Computed values

| Formula | Symmetry | Case | observed | Theory | Remark | Formation energy [eV atom⁻¹] |
|---|---|---|---|---|---|---|
| Ba2TiSnO6 | P4/mmm | - | - | r²SCAN | - | -2.9 |
| H2CdO2 | Cm | - | H2CdO2 (P-3m1): formation enthalpy = -560.7 kJ/mol (298.15 K, precipitated) | SevenNet-0+D3(BJ) (machine-learned potential) | - | -1.1 |
| ordered Hf0.6Zr0.4O2 | I4/mmm | - | - | SCAN | doubtful: it includes the strain energy of another functional's geometry | -3.8 |
| CuCsClI | P4/mmm | - | - | PET-OMAD-S (machine-learned potential) | - | -0.5 |
| In2Au2O3Te3 | C2 | - | - | GGA-PBE | - | -0.4 |
| TaMoSe3Te | P3m1 | - | - | rSCAN | doubtful: it includes the strain energy of another functional's geometry | -0.7 |
| CaZn6O7 | Imm2 | - | - | GGA-PBE | - | -1.6 |
| ThPb | I41/amd | - | - | r²SCAN+SOC | doubtful: it includes the strain energy of another functional's geometry | -0.3 |
| PbSn3O4 | - | nanosheet | - | GGA-PBEsol | - | -1.2 |
| AuCuSn2 | Pmma | - | - | GGA-PBE | - | -0.1 |
| Li2GaAlO4 | C2/m | - | - | GGA-PBEsol | - | -2.4 |
| TaRu2 | Fd-3m | - | - | GGA-PBE | - | -0.1 |
| Sn2SbNbO6 | Pmm2 | - | - | r²SCAN | doubtful: it includes the strain energy of another functional's geometry | -1.6 |
| Ge3SeTe2 | C2/m | - | - | GGA-PBEsol | - | -0.2 |
| Sn5C3 | Cm | - | - | GGA-PBEsol | - | 0.9 |
| In7P5As2 | Imm2 | Imm2-type order, 29% pairs of dissimilar atoms | - | GGA-PBEsol | - | -0.2 |